Computed values

When Rb3Co2Cl8 (space group R-3m) is calculated with r2SCAN+U+rVV10, the field gradient Vzz (Co) is -7.77 ×10²¹ V/m², the field gradient's asymmetry (Co) is 0.18, the quadrupole coupling size (Co) is 78.9 MHz and the highest NQR line (Co) is 16.9 MHz.
When YCu2 (space group P6/mmm) is calculated with r2SCAN meta-GGA, the reflectance (450 nm) is 41 %, the reflectance (550 nm) is 73 %, the reflectance (633 nm) is 79 % and the reflectance (650 nm) is 79 %.
When LiBa2AsO (space group P2_1/m) is calculated with r2SCAN+rVV10 shifted to the HSE06 gap, the calculated onset above band gap is 0.08 eV, the onset of direct absorption at 10 per μm is 2.56 eV, the direct absorption at 589 nm is 3.6 per μm and the efficiency of an ideal solar cell 0.5 μm thick by direct absorption is 27.5 %.
When Pd4Au2Zn3 (space group C2/m) is calculated with r2SCAN meta-GGA, the electrons per atom (filled shells, Pd 4d) is 9.5, the band centre from the Fermi level (filled shells, Pd 4d) is -2.65 eV, the electrons per atom (filled shells, Au 5d) is 9.8, the band centre from the Fermi level (filled shells, Au 5d) is -4.76 eV, the electrons per atom (filled shells, Zn 3d) is 10 and the band centre from the Fermi level (filled shells, Zn 3d) is -7.34 eV.
When BaCuIn4 (space group Pmma) is calculated with r2SCAN meta-GGA, the width of hyperbolic range is 0.00 eV and the mean interband ε2 from 800 to 2500 nm is 46.
We ran r2SCAN shifted to the HSE06 gap on YSiF7 (space group P2_1/c) and found that its onset of direct absorption at 1 per μm is 10.28 eV, its calculated onset above band gap is 0.06 eV, its onset of direct absorption at 10 per μm is 10.57 eV, its direct absorption at 589 nm is 0.00 per μm and its efficiency of an ideal solar cell 0.5 μm thick by direct absorption is 0.0 %.
When LaRh3P (space group I4mm) is calculated with r2SCAN meta-GGA, the interband ε2 (0.5 eV) is 30, the interband ε2 (0.75 eV) is 40, the interband ε2 (1 eV) is 38, the interband ε2 (1.25 eV) is 30, the interband ε2 (1.5 eV) is 38 and the interband ε2 (2 eV) is 21.
We ran HSE06 hybrid DFT on Pb5MnS6 (space group C2/m) and found that its calculated least direct gap is 1.53 eV and its calculated band gap with spin-orbit coupling is 1.00 eV.
We ran r2SCAN meta-GGA on Sc2MgPt4In (space group P4/mmm) and found that its wavelength (dip in reflectance) is 390 nm and its reflectance (dip in reflectance) is 30 %.
When Fr2NaScF6 (space group Fm-3m) is calculated with r2SCAN meta-GGA, the gap slope with pressure is -23.8 meV/GPa, the calculated gap slope with log volume is 0.92 eV, the calculated least direct gap slope with log volume is 1.02 eV and the hydrostatic bulk modulus is 38.8 GPa.
When HfCoBC (space group P4/nmm) is calculated with r2SCAN meta-GGA, the absorption of a small sphere in water (400 to 700 nm) is 16 μm²/μm³ and the absorption of a small sphere in water (700 to 1350 nm) is 4.3 μm²/μm³.
We ran r2SCAN + spin-orbit coupling on CaAg2Te2 (space group P-3m1) and found that its r2SCAN gap with the coupling is 1.27 eV.